Computed values

1. tetragonal Ag1 Ba2 Pt4 Sn3 in P-4m2: r2SCAN meta-GGA width of the photon-energy range with hyperbolic dispersion 0.00 eV, average interband contribution to Im(ε) in the 800–2500 nm range 30
2. trigonal Co1 Cu1 in P-3m1: HSE06 hybrid DFT calculated E_g 0.00 eV
3. CsCaUCl6 in P-31c: r2SCAN+U energy above the convex hull 41 meV per atom, D_calc 3.02 g/cc
4. hexagonal Ga1 Hf2 in P63/mmc: r2SCAN meta-GGA average partial charge on hafnium by Bader partitioning 0.73 e, average partial charge on gallium by Bader partitioning -1.46 e
5. Gd3BiRu4O14 in R-3m: r2SCAN meta-GGA energy offset ΔE to the next same-spin valence band 0.01 eV
6. monoclinic H2 O8 S2 Zn1 in P21/c: r2SCAN meta-GGA bulk modulus B 40 GPa
7. orthorhombic C4 Rh1 Y3 in Immm: r2SCAN meta-GGA electric field gradient V_zz at Rh 2.29 ×10²¹ V/m², η_Q(Rh) 0.04, electric field gradient V_zz at C -1.81 ×10²¹ V/m², η_Q(C) 0.96
8. monoclinic Ir2 La3 Si4 in C2/m: r2SCAN meta-GGA unscreened Drude plasma frequency ħω_p 3.23 eV, minimum unscreened plasma energy over polarizations 2.18 eV, ħω of the lowest plasmon 14.51 eV, solar absorptance of an opaque sample 49 %, light transmittance τ_v of a 10 nm layer 33 %, width of the photon-energy range with hyperbolic dispersion 0.00 eV